Calculated properties

Task: estimate the r2SCAN+U result for Cu$_{3}$FeSc$_{4}$O$_{9}$ (P$\bar{6}$m2).
Answer: volume 12.4 Å³/atom

Q: What does r2SCAN meta-GGA give for Zr$_{2}$FeSi$_{2}$ (P4/mbm)?
A: The formation energy is -0.75 eV/atom.

Q: What does r2SCAN+rVV10 give for Au$_{4}$Cd$_{3}$Si (I4/mmm)?
A: The volume is 19.4 Å³/atom.

Task: estimate the r2SCAN+rVV10 result for the (10$\bar{1}$1) facet of PdTe$_{6}$O$_{13}$ (R$\bar{3}$).
Answer: surface energy 0.71 J/m2

Task: estimate the r2SCAN+U result for FeGaO$_{3}$ (P6$_{3}$/mmc).
Answer: gain of a spin spiral over the lowest collinear order 17.5 meV per magnetic atom, twist of the spin spiral 756 ° per nm, period of the spin spiral 5 Å and angle from collinear of the spiral's nearest spins that turn 60 °

Task: estimate the r2SCAN meta-GGA result for TaWOs$_{4}$Al$_{2}$ (P4/mmm).
Answer: volume 14.6 Å³/atom

Q: What does r2SCAN+rVV10 give for MgCu$_{2}$Sb$_{2}$ (P$\bar{4}$m2)?
A: The volume is 21.6 Å³/atom.

Q: What does r2SCAN meta-GGA give for PaNi (I2$_{1}$3)?
A: The density is 13.89 g/cm³, the cohesive energy is 5.88 eV/atom and the states at Fermi level is 0.358 per eV per atom.

Q: What does r2SCAN meta-GGA give for the (11$\bar{2}$0) facet of Ca$_{3}$Y$_{3}$Ni$_{4}$Al$_{6}$O$_{24}$ (R$\bar{3}$c)?
A: The surface energy is 1.54 J/m2.

Q: What does r2SCAN meta-GGA give for the (11-21) surface of Ca5Cr3O13 (P63/m)?
A: The work function is 3.77 eV.

Q: What does LAK give for Rb$_{2}$SiP$_{2}$ (Ibam)?
A: The formation energy is -0.61 eV/atom.

Task: estimate the r2SCAN meta-GGA result for VCrGe$_{2}$ (Fm$\bar{3}$m) (treated as non-magnetic).
Answer: density 7.66 g/cm³, cohesive energy 3.69 eV/atom and states at Fermi level 0.941 per eV per atom

Q: What does r2SCAN meta-GGA give for orthorhombic Cr$_{3}$C$_{2}$?
A: The density is 6.71 g/cm³, the energy above competing phases is -4 meV/atom, the cohesive energy is 5.14 eV/atom and the states at Fermi level is 0.47 per eV per atom.
When Cr3C2 (Pnma) is measured, the density is 6.68 g/cm³ (orthorhombic, X-ray density) and the cohesive energy is 5.59 eV per atom (from measured formation heat and elemental cohesive energies).

Q: What does r2SCAN+rVV10 give for HfW$_{2}$O$_{6}$ (P2$_{1}$/c)?
A: The formation energy is -2.69 eV/atom.

Task: estimate the r2SCAN meta-GGA result for Nb$_{6}$WBi (I4/mmm).
Answer: bulk modulus 187 GPa

Q: What does r2SCAN+rVV10 give for MgSc$_{2}$TaS$_{6}$ (P$\bar{1}$)?
A: The volume is 20.2 Å³/atom.